Computed values

formula & symmetry & case & theory & remark & result \\
\hline
rutile SnO₂ & P4₂/mnm & Sn-site Ga, charge state +1 & r²SCAN & - & d(Ga–O) to the closest O atom 1.87 Å; spring constant for stretching between gallium and the closest oxygen atom 10.9 eV/Å²; Ga–O distance to the 2nd nearest O atom 1.88 Å; Ga–O stretching force constant for the 2nd nearest O atom 10.3 eV/Å²; distance between Ga and its 3rd closest O neighbor 1.99 Å; k_stretch(Ga–O) for the 3rd nearest O 6.1 eV/Å² \\
a single Sn adatom on monolayer h-BN & - & - & transition-state theory on HSE06//r2SCAN+rVV10 with r2SCAN+rVV10's prefactor & the same calculation in r2SCAN+rVV10 missed its lab check on barriers & single-path hopping rate in the most favourable direction at 25 °C 5e+09 s⁻¹; single-path hopping rate in the most favourable direction at 100 °C 1.8e+10 s⁻¹; single-path hopping rate in the most favourable direction at 250 °C 7.7e+10 s⁻¹ \\
rearranged form of fluorinated α-Al2O3(1-102), with terminal F and bridging F, after adsorbing 1.6 HF per nm² & - & reaction HF(g) → HF(surface, split or whole), periodic surface cell, 1.22 nm² in area & rev-vdW-DF2//r2SCAN+rVV10 & not checked against measurements; a rebuilt layer, which a real surface needn't reach & mean ΔE_rxn from zero up to this coverage -1.42 eV; interval-averaged reaction energy (coverage from 0.8/nm² to the current coverage) -2.10 eV \\
m-ZrO₂ & - & Zr-site Tc, charge +2, spin 1/2, about C1 symmetry, nucleus: Tc with 7 O at 1.81 to 2.34 Å, part of the defect and with the most spin & r2SCAN on HSE06 geometries & transition-metal guests' couplings missed their lab check; the orbital term is left out, and may be large & isotropic hyperfine coupling constant a_iso of ⁹⁹Tc -295 MHz; ⁹⁹Tc dipolar hyperfine constant b (A∥ = a + 2b) 123 MHz \\
hydroxylated (1̄11)-oriented monoclinic HfO₂ surface with 2.3 × 10¹⁴ terminal and 2.3 × 10¹⁴ bridging OH per cm² & - & band of the bend of OH bonded to two Hf (the 3rd highest in wavenumber of 4 such; one mode per cell) at the reacting site after the step O-H* + O-Hf(OH)3* → (O)2Hf(OH)2* + H2O (earlier: HfCl4 binds at O-H and loses Cl as HCl, then H2O replaces the grafted group's Cl with OH, releasing HCl (three times)), computational cell 1.3 nm² in area & rev-vdW-DF2 & such values missed their lab check in r2SCAN+rVV10; the product may have lower forms & band position (harmonic approximation) 769 cm⁻¹ \\
a-InGaZnO (In:Ga:Zn = 1:4:1) & - & O atom (neighbours Zn at 1.88 Å (which has 4 O), Ga at 1.88 Å (4 O), Ga at 1.90 Å (5 O); 2.03 Å from the defect) at an O vacancy (charge +2; the missing O was bonded to 1 In, 2 Ga and 1 Zn; nearest metals Ga at 1.9 Å, Zn at 2.2 Å, In at 2.3 Å, Ga at 2.4 Å and Ga at 3.5 Å) & r2SCAN with a full core hole & such values missed their lab check; a learned potential made the glass; includes a lasting rearrangement of the glass & O K-edge NEXAFS onset shift referenced to the same atom without the defect -0.32 eV; defect-induced shift of the same atom's O K-edge absorption centroid 0.11 eV \\
adsorbate-free Al(100) & - & recoil ejection of Al from the surface, kick along the outward normal to Al, 12 Al-Al bonds to the surface, 2.03 Å below the highest atom, 1.27 nm² cell at 0 K, one trajectory at 12.36 eV recoil & r2SCAN molecular dynamics & - & magnetic moment from the spin density inside the Al's atomic spheres at a simulation time of 51.96 fs 0.00 Bohr magnetons; magnetic moment from the spin density inside the Al's atomic spheres at a simulation time of 60.12 fs 0.00 Bohr magnetons; magnetic moment from the spin density inside the Al's atomic spheres at a simulation time of 70.64 fs 0.00 Bohr magnetons; magnetic moment from the spin density inside the Al's atomic spheres at a simulation time of 80.14 fs 0.00 Bohr magnetons; magnetic moment from the spin density inside the Al's atomic spheres at a simulation time of 92.55 fs 0.00 Bohr magnetons; magnetic moment from the spin density inside the Al's atomic spheres at a simulation time of 106.24 fs 0.00 Bohr magnetons \\
AlN & - & pair made of an interstitial H atom and Al-site Ti, charge -2, spin 1, about Cs symmetry, nucleus: Al with 4 N at 1.84 to 1.93 Å, 3.04 Å from the atom with the most spin, mean of 2 alike & r2SCAN on HSE06 geometries & the isotropic part lacks core polarization & isotropic ²⁷Al HFCC -0.94 MHz; b(²⁷Al) = (A_∥ − A_iso)/2 1.13 MHz \\
atomic I adsorbed on Si-terminated NbSi₂(101̄2) precovered with 5.2 I per nm² & - & slab area 1.53 × 10⁻¹⁴ cm² per cell & rev-vdW-DF2 & this method missed its lab check on clean surfaces & E_ad (negative = bound) -2.54 eV; change in adsorbate binding energy from the clean surface (positive = weakened, negative = strengthened) 0.27 eV \\
AlH(CH₃)₂Cl + RuCl(CO)₃ → Al(CH₃)₂Cl + RuHCl(CO)₃ reaction with all species adsorbed on Al/Ru-terminated RuAl(110) & - & - & harmonic transition-state theory on rev-vdW-DF2 & this method missed its lab check on barriers; the path's real top is probably higher; only an estimate, as no saddle converged & log10 of the site-normalized forward rate constant in s⁻¹ at unit coverages, 200 °C -6.2; log10 of the site-normalized forward rate constant in s⁻¹ at unit coverages, 300 °C -2.7; log10 of the site-normalized forward rate constant in s⁻¹ at unit coverages, 400 °C -0.2; log10(k_rev/s⁻¹) at 300 °C, per site at unit coverages -2.1 \\
Au_n cluster (n = 6) adsorbed on a 1T-phase SnS₂ monolayer & - & putative global minimum, unreacted with the surface & HSE06+D3(BJ)//r2SCAN+rVV10 & the same calculation in r2SCAN+rVV10 missed its lab check & per-atom atomization energy of the supported cluster, to free atoms and the bare surface 2.31 eV; splitting energy into 4-atom + 2-atom adsorbed clusters 1.73 eV \\
4H-SiC & P63mc & Ca on Si's site, 4H polytype, charge -1, spin 1/2, on the quasi-cubic site of Si, about Cs symmetry, nucleus: Ca with 5 C at 2.23 to 2.95 Å, part of the defect, 2.23 Å from the atom with the most spin & DD-PBE0 on HSE06 geometries & - & ⁴³Ca quadrupolar coupling constant C_Q -2.93 MHz; integrated spin magnetization in the atom's Voronoi volume 0.067 electrons \\
aqueous conversion of [Ce(C7H4O3)(H2O)6]⁺ (square antiprismatic, doublet, ligand bound by 1 carboxyl O and 1 phenolic O) to [Ce(C7H4O3)(H2O)5]⁺ (capped trigonal prismatic, doublet, ligand bound by 1 carboxyl O and 1 phenolic O) & - & balanced by liquid water; ligand, in any protonation state: salicylate & LC-ωPBE-D3(BJ)/SMD//B3LYP-D4 with no outer waters & not checked against measurements & standard Gibbs energy change (ΔG°, 25 °C) -6.4 kJ mol⁻¹ \\
an intermediate of the gas-phase ligand exchange CoCl2 + Al(C2H5)3 → Co(C2H5)Cl + Al(C2H5)2Cl & - & quartet, with both the old and the new bonds & ωB97X-D3(BJ) & - & d(Al–Cl) for the bond formed by the reaction 2.26 Å; Mayer bond index of the Al-Cl bond that the reaction creates 0.71 \\
gaseous Si2H6 & - & name: disilane & binary-encounter-Bethe (BEB) theory on G0W0 levels//ωB97X-D3(BJ) & not checked against measurements & E(σ_max) for electron-impact ionization 58 eV \\
a-SiO₂ (4.1 OH/nm²) & - & band of the Si-O stretch of OH bonded to Si (mixed with the motion of the slab's own bonds; the lower in wavenumber of 2 such; 4 modes per cell) at the reacting site before the step O-H* + SiMe3(NMe2) → O-SiMe2(NMe2)* + CH4, computational cell 1.5 nm² in area & GGA-PBEsol & not checked against measurements; one small patch, and a learned potential made the glass; rough, from few k-points & infrared band strength per cell, summed over the two in-plane axes 580 km/mol \\
shorted capacitor of wurtzite Al0.67Sc0.33N (0001) on Pt(111) and under Ti(0001) & - & 8 cation planes thick, ordered alloy with zigzag chains of the rarer cation, fcc Pt and hcp Ti strained to fit the film, single domain, polarized toward the top interface & PBEsol on r2SCAN+rVV10 geometries & not checked against measurements; an electrode reconstructed; an interface reacted & out-of-plane electric field E_film (negative if opposed to the polarization P) -3.5 MV/cm \\
interfacial diffusion of N at the Mo(110)/β-Si₃N₄(0001) coincidence interface & - & 15:2 heterointerface supercell, azimuthal angle 19.5°, misfit strain of 3.6% and 1.5% accommodated in Si₃N₄ & RPBE & the same calculation in r2SCAN missed its lab check; an idealized interface & energy of N in the substitutional position above its ground-state configuration there 0.99 eV; energy of N in the interstitial position above its ground-state configuration there 0.00 eV \\
the reactant complex of the gas-phase ligand exchange AlF3 + SiCl(CH3)3 → AlClF2 + SiF(CH3)3 & - & singlet & ωB97X-D3(BJ) & - & Al–F distance (bond broken in the reaction) 1.66 Å; Mayer bond order of the Al–F bond broken in the reaction 1.01; Si–Cl distance (bond broken in the reaction) 2.17 Å; Mayer bond order of the Si–Cl bond broken in the reaction 0.80; d(Al–Cl) for the bond formed by the reaction 2.34 Å; Mayer bond index of the Al-Cl bond that the reaction creates 0.54 \\
adsorbate-free Pt(111) surface & - & ordered monolayer of the alkyne C8H6 (R-C≡CH → RCC* + ½ H2, R = phenyl), surface density 3.75 molecules per nm², 1 in each cell & optB88-vdW on rev-vdW-DF2 geometries & this kind of calculation missed its lab check; such changes were mostly too negative; noisy by about 0.05 eV & work function difference (coated minus uncoated) -2.40 eV \\
substitutional Al on Si sites at the WSi₂(110)/TiN(111) interface (tetragonal WSi₂, N-terminated TiN) & - & solute coverage 1 atom per 0.71 nm², 4:9 coincidence cell, 0.2° rotation, TiN strained 1.2% and 0.4% & r²SCAN & not checked against measurements; an idealized interface, with no sites tried inside the TiN; may not be fully relaxed; the fracture surfaces are metastable & E_seg^FS, substitutional solute from bulk WSi₂ to the WSi₂ fracture surface (negative = bound) -0.27 eV \\
InP & F4̄3m & ordered alloy with N substituting for 1 of 8 P atoms, electrically neutral F4̄3m cell of In₈P₇N, tensile test along [111], fully relaxed apart from the imposed strain & r²SCAN & - & [11̄0] lateral strain at a longitudinal tensile strain of 1% -0.2 %; [11̄0] lateral strain at a longitudinal tensile strain of 2.5% -0.6 %; [11̄0] lateral strain at a longitudinal tensile strain of 5% -1.0 %; [11̄0] lateral strain at a longitudinal tensile strain of 7.5% -1.5 %; [11̄0] lateral strain at a longitudinal tensile strain of 8.8% -1.6 %; [11̄0] lateral strain at a longitudinal tensile strain of 10% -1.7 % \\
AbA-BcB-CaC-BcB stacked 4L MoS₂ & - & bottom-up stacking notation, uppercase anions & optB86b-vdW & not checked against measurements; this method probably binds layers somewhat too strongly & layer-layer binding energy per vdW interface 25.22 meV/Å² \\
elementary step CHCCHC* → CCHCC* + H* on the Si-terminated (210) surface of HfSi (cell with b < c < a) & - & - & rev-vdW-DF2 & this method missed its lab check & activation barrier relative to the adsorbed reactant 1.18 eV \\
β-Si₃N₄ & P6₃/m & pair made of Si-site Hf and Si-site B, lowest-energy configuration for each charge state & r²SCAN & not checked against measurements & lowest principal value of the defect elastic dipole, q = -1, Fermi energy at the valence-band maximum (expansion positive) 0.5 eV; middle principal elastic dipole moment at charge -1, Fermi level at VBM (sign convention: positive expands the crystal) 11.2 eV; elastic dipole tensor, max. principal value (q = -1, E_F at VBM, > 0 for expansion) 12.2 eV \\
excess Bi atom dissolved in porous OSG (SiCOH) at two methyl groups per three Si & - & q = 0 e, averaged over the simulation cells & r²SCAN & not checked against measurements; the glass is a bond-switching model & activation barrier for moving 10 Å from the ground-state site 0.16 eV \\
a-InGaZnO (In:Ga:Zn = 1:1:2) & - & O atom (bonded to 4 Zn; 3.33 Å from the defect) at interstitial H (charge -1; as a hydroxyl; nearest metals Zn at 2.4 Å, Zn at 2.5 Å, Zn at 2.5 Å, Ga at 2.5 Å and Zn at 2.9 Å) & r²SCAN & not checked against measurements; a learned potential made the glass; it may ionize in a larger cell; metals trap two of the electrons, and in HSE06 such forms are almost never as stable as charge +1; without the cell's charged background, about 0.2 eV higher per unit of positive charge; with the core hole its sign may differ & ΔE_B(O 1s, initial state) with respect to the pristine-film O average -0.02 eV; O 1s binding energy shift without final-state effects, relative to the same atom in the absence of the defect -0.03 eV \\
rhombohedral perovskite LaAlO₃ & - & interstitial K atom, at the global minimum of its migration energy profile & GGA-PBEsol & rough, as the host's stress is far from linear; a rival form or path lies close; not checked against measurements & relaxation volume for q = +1, E_F at the VBM 25.8 Å³; trace of the relaxation volume tensor for q = +1, E_F at the CBM 24.6 Å³ \\
the reaction HI* → H* + I* on Si-terminated Mo3Si(110) precovered with 6.7 I per nm² & - & 1.35 nm² cell & harmonic transition-state theory on rev-vdW-DF2 & this method missed its lab check on clean surfaces' barriers; any barrier to entering the layer is left out & log10 of the reactive sticking probability at 300 °C, assuming no blocking by the layer -3.5 \\
C-type Y₂O₃ & - & pair made of an Y-site vacancy and O-site N, charge -3, spin 1/2, on the Y site with 6 O at a mean 2.28 Å, about C1 symmetry, nucleus: O with 4 Y at 2.22 to 2.38 Å, 2.89 Å from the atom with the most spin & HSE & - & ¹⁷O A-tensor eigenvalue of smallest magnitude -2.10 MHz; ¹⁷O HFC principal value A_ii (second largest in magnitude) -2.18 MHz; oxygen-17 hyperfine interaction tensor eigenvalue farthest from zero -12.0 MHz; A_iso^core(¹⁷O) 2.49 MHz \\
HfZrO₄ & Pc & pair made of an interstitial H atom and Hf-site Sc, 0 charge state, polar o-phase, Hf and Zr ordered on alternate (001) planes & r²SCAN & - & Bader charge on a single O atom at 1.2 Å from the defect centre -1.35 e; Bader charge on a single O atom at 1.8 Å from the defect centre -1.33 e; Bader charge on a single O atom at 2.0 Å from the defect centre -1.32 e; mean Bader charge per atom for 2 O atoms lying 2.8 Å from the defect center -1.33 e; Bader charge on a single O atom at 2.9 Å from the defect centre -1.34 e; Bader charge on a single O atom at 3.0 Å from the defect centre -1.35 e \\
five-coordinate site of α-AlF₃(011̄2) & - & ligand transfer F* + HBr → Br* + HF, which hands Br to a top Al atom (originally bonded to 5 F), periodic surface cell, 1.92 nm² in area & r2SCAN+rVV10 & not checked against measurements & energy of the most strongly bound state found relative to the separated reactants -1.28 eV \\